Compound; Symmetry; Case; Functional; Remark; Result
RuAsSe; P2_1/c; -; revTPSS; doubtful: it includes the strain energy of another functional's geometry; formation energy -0.40 eV/atom
Mg2ZnO3; P4/nmm; -; DFT-r2SCAN; -; volume 9.4 Å³/atom
intermetallic LaPt2Al3; P6/mmm; neutral lanthanum vacancy, periodic cell with 36 atoms; DFT-HSE06; -; density of states within about 0.4 eV of the Fermi level 0.407 states/eV per atom
VCsSSe2; P-1; -; PET-OMat-S (machine-learned potential); -; "shear modulus (Hill average) 8.10 GPa; Young's modulus (Hill average) 20.97 GPa; Poisson's ratio (Hill average) 0.295; longitudinal speed of sound in a polycrystal 2.648 km/s; transverse speed of sound in a polycrystal 1.429 km/s; elastic Debye temperature 150.7 K"
La2RhIn8; P4/mmm; Ag substituting for In (site 2 of 3), 6.25% Ag; DFT-PBEsol; doubtful: the average over energy may be far from the value at the Fermi level itself, and can even change the other way; density of states within about 0.4 eV of the Fermi level 0.435 states/eV per atom
VPO5; P4/nmm; 2D form, 1-layer; HSE06+D3; -; cleavage energy 0.26 J/m2
Ta3NbRu5Co; Cm; -; GAM; -; density of states within about 0.4 eV of the Fermi level 0.620 states/eV per atom
Cu6Zn6In; C2/m; neutral Zn vacancy (site 3 of 3), 26-atom cell, from the pure elements; r²SCAN+SOC; doubtful: it includes the strain energy of another functional's geometry; formation energy 0.97 eV
magnesium cadmium mercury sulfide (MgCd2Hg2S5); I-4m2; (100) slab, t_film = 8.3 Å; DFT-HSE06; -; ionization energy 6.42 eV
rubidium thallium fluoride (RbTl2F7); Cmmm; (100) slab, t_film = 3.4 Å; DFT-r2SCAN; -; surface energy 0.45 J/m2
gray tin (Sn); -; -; vdW-DF3-opt1; -; density of states within about 0.4 eV of the Fermi level 0.111 states/eV per atom
CuRbFCl2; I4/mcm; (100) slab, t_film = 14.6 Å; DFT (LDA); -; work function 6.48 eV
MnFe4Co; P3m1; neutral Mn-on-Co antisite, 54-atom cell; DFT-PBEsol; -; density of states within about 0.4 eV of the Fermi level 1.309 states/eV per atom
calcium palladium gallium germanide (Ca3Pd2Ga3Ge); P-62m; (10-10) slab, t_film = 18.8 Å; r²SCAN+SOC; -; density of states within about 0.2 eV of the Fermi level 0.340 states/eV per atom
UIr2Ge2; P4/nmm; (100) surface, 4.1 Å film; DFT-r2SCAN; not the ground state; net magnetic moment 0.41 μB/atom
Sc3RuGa3Ge2; P31m; Lu substituting for Sc, 1 in 9; OFR2; doubtful: it includes the strain energy of another functional's geometry; substitution energy 0.02 eV